Calculations on a (11-20) slab of Ba2MgAu (R3m) (thickness t = 9.5 Å) with SCAN+rVV10 (remark: doubtful: it includes the strain energy of another functional's geometry) yield a specific surface energy of 0.5 J m-2.
Calculations on a Ni_Zn center in spinel ZnGa2O4 (1 of 4 replaced) with r2SCAN yield a total magnetic moment per cell of 2 μ_B and a largest single-site spin moment (m_max) of 1.619 μ_B.
Calculations on a (100) slab of ScAlGe (C2/m) (thickness t = 12.3 Å) with LDA (remark: doubtful: it includes the strain energy of another functional's geometry) yield a specific surface energy of 1.2 J m-2.
With r2SCAN+SOC, we obtain for a (110) slab of Nb2WMo8 (C2/m) (thickness t = 9.3 Å) (remark: doubtful: it includes the strain energy of another functional's geometry) a specific surface energy of 3.4 J m-2.
With PBEsol, we obtain for Sc5Ir4In (P4/mmm) a Hill-averaged shear modulus G_H of 70.73 GPa, a modulus of elasticity (Hill average) of 179.1 GPa, a C11 of 249.7 GPa, a C12 of 62.22 GPa, a C13 of 83.59 GPa and a C33 of 194.6 GPa.
With BLYP, we obtain for a (10-10) film of PtAg5 (film thickness ca. 13 Å, Miller–Bravais indices {11-20} in the hexagonal parent, Cu substitution at the outermost Ag positions) a near-Fermi-level density of states (DOS, window half-width ≈ 0.2 eV) of 0.300 states/eV per atom.
With HSE06, we obtain for a Ca_Mg center (7-fold site) in Ba2Mg6Sn3 (P31m) (1 of 18 replaced) a near-Fermi-level density of states (DOS, window half-width ≈ 0.4 eV) of 0.304 states/eV per atom.
With r2SCAN, we obtain for Ru2Al3 (I4/mmm) a near-Fermi-level density of states (DOS, window half-width ≈ 0.4 eV) of 0.285 states/eV per atom.